Simulation summary

When Au$_8$Ag in I4/mmm, tetragonal (+1% axial strain along [110] at fixed cross-section) is calculated with DFT (r2SCAN) (remark: doubtful: the k-mesh, or the interpolation on it, may be too coarse), the E$_{strain}$ is 1.093 meV per atom and the axial stress under uniaxial loading (tensile positive) is 1.954 GPa.
When HfSSe in P6$_3$mc, hexagonal (+1.5% [1$\bar{1}$00] uniaxial strain) is calculated with DFT (LDA), the E$_{strain}$ is 1.841 meV per atom and the axial stress under uniaxial loading (tensile positive) is 1.913 GPa.
We ran DFT (r2SCAN) on CaSc$_2$O$_4$ (calcium scandate) in Pnma, orthorhombic (shear strain of +1.8% between the [100] and [010] directions) and found that its E$_{strain}$ is 0.935 meV per atom and its shear stress component is 1.402 GPa.
When Sr2CuO2I in R-3m (-2.4% biaxial strain in the (0001) plane) is calculated with DFT (r2SCAN), the E$_{strain}$ is 9.643 meV per atom and the mean in-plane stress σ$_∥$ (positive = tensile) is -2.621 GPa.
When SiGe$_3$N$_4$O$_2$ in P1, triclinic (+4.5% (001) biaxial strain) is calculated with hybrid DFT (HSE06) (remark: doubtful: two programs disagree under PBEsol), the E$_{strain}$ is 41.20 meV per atom.
When ZrAl3-type Pd$_3$In (+0.5% [001] uniaxial strain) is calculated with DFT (r2SCAN), the E$_{strain}$ is 0.076 meV per atom and the axial stress under uniaxial loading (tensile positive) is 0.345 GPa.
When In$_6$Al$_3$GaP$_{10}$ in Pm, monoclinic (-4.5% (100) biaxial strain) is calculated with MACE-MPA-0 (machine-learned potential), the E$_{strain}$ is 47.89 meV per atom and the mean in-plane stress σ$_∥$ (positive = tensile) is -7.177 GPa.
When Cd$_5$Zn$_2$Se$_7$ in R3m, rhombohedral (+1% (0001) biaxial strain) is calculated with Stillinger-Weber (force field), the E$_{strain}$ is 1.980 meV per atom and the mean in-plane stress σ$_∥$ (positive = tensile) is 1.200 GPa.
We ran hybrid DFT (HSE06) on Mn$_6$GaGe in P4/mmm, tetragonal (-2% (100) biaxial strain) (remark: doubtful) and found that its E$_{strain}$ is 5.332 meV per atom and its mean in-plane stress σ$_∥$ (positive = tensile) is -2.814 GPa.
When Ir$_4$AgCu in Amm2, orthorhombic (-1.2% [010] uniaxial strain) is calculated with MACE-MPA-0 (machine-learned potential), the E$_{strain}$ is 1.216 meV per atom and the axial stress under uniaxial loading (tensile positive) is -2.330 GPa.
When RhLiZnGa in Pm (+2.25% uniaxial strain along [001], other dimensions held) is calculated with MACE-MPA-0 (machine-learned potential), the E$_{strain}$ is 3.139 meV per atom and the axial stress under uniaxial loading (tensile positive) is 3.011 GPa.
We ran DFT (r2SCAN) on Na$_2$ZrSeO$_6$ in R$\bar{3}$, rhombohedral ((0001)-plane biaxial strain: +2%, cell clamped out of plane) (remark: doubtful: two programs disagree under PBEsol) and found that its E$_{strain}$ is 9.664 meV per atom.
When ordered GaP$_{0.875}$Sb$_{0.125}$ in I$\bar{4}$2m, tetragonal (-0.8% (001) biaxial strain) is calculated with GFN1-xTB (tight binding), the E$_{strain}$ is 0.958 meV per atom and the mean in-plane stress σ$_∥$ (positive = tensile) is -0.837 GPa.
When C$_2$N$_2$ (cyanogen) in Pbca, orthorhombic (+1% (001) biaxial strain) is calculated with PET-OMat-S+D3(BJ) (machine-learned potential), the E$_{strain}$ is 0.188 meV per atom and the mean in-plane stress σ$_∥$ (positive = tensile) is 0.161 GPa.
We ran DFT (PBEsol) on TiCo$_5$ in F$\bar{4}$3m, cubic (+1.5% (001) biaxial strain) (remark: doubtful) and found that its E$_{strain}$ is 4.505 meV per atom and its mean in-plane stress σ$_∥$ (positive = tensile) is 4.537 GPa.
We ran PET-OMat-S (machine-learned potential) on Co$_4$CuSe$_8$ in F$\bar{4}$3m, cubic ((111)-plane biaxial strain: +1%, cell clamped out of plane) and found that its E$_{strain}$ is 1.514 meV per atom and its mean in-plane stress σ$_∥$ (positive = tensile) is 1.262 GPa.
We ran DFT (r2SCAN) on famatinite-type In$_{0.75}$Ga$_{0.25}$As in I$\bar{4}$2m, tetragonal (-1.5% [001] uniaxial strain) and found that its E$_{strain}$ is 1.096 meV per atom and its axial stress under uniaxial loading (tensile positive) is -0.840 GPa.
We ran DFT (r2SCAN) on bilayer nickelate La326 (+2.4% (001) biaxial strain) and found that its E$_{strain}$ is 15.88 meV per atom and its mean in-plane stress σ$_∥$ (positive = tensile) is 7.725 GPa.
When BaSr$_2$AlO$_4$F in I4/mcm, tetragonal ((110)-plane biaxial strain: -2.4%, cell clamped out of plane) is calculated with SevenNet-l3i5 (machine-learned potential), the E$_{strain}$ is 12.73 meV per atom and the mean in-plane stress σ$_∥$ (positive = tensile) is -5.881 GPa.
We ran rigid-ion Morse (force field) on Ba$_3$Ti$_2$O$_7$ in Imm2, orthorhombic (-2% (010) biaxial strain) (remark: doubtful) and found that its E$_{strain}$ is 7.094 meV per atom and its mean in-plane stress σ$_∥$ (positive = tensile) is -4.116 GPa.
When BaLa2Nb2O9 in I4/mmm (+0.5% uniaxial strain along [100]) is calculated with DFT (r2SCAN), the E$_{strain}$ is 0.259 meV per atom and the axial stress under uniaxial loading (tensile positive) is 1.295 GPa.
When CuAl2O4 in Fd-3m (+0.5% uniaxial strain along [111]) is calculated with MACE-MPA-0 (machine-learned potential), the E$_{strain}$ is 0.185 meV per atom and the axial stress under uniaxial loading (tensile positive) is 1.209 GPa.
We ran MACE-MPA-0 (machine-learned potential) on B2 RuAl in Pm-3m (+1.6% biaxial strain in the (110) plane) and found that its E$_{strain}$ is 7.900 meV per atom and its mean in-plane stress σ$_∥$ (positive = tensile) is 5.563 GPa.
When CaK$_2$Se$_2$ in P$\bar{3}$m1, trigonal (-0.8% (10$\bar{1}$0) biaxial strain) is calculated with PET-OMat-S (machine-learned potential), the E$_{strain}$ is 0.301 meV per atom and the mean in-plane stress σ$_∥$ (positive = tensile) is -0.201 GPa.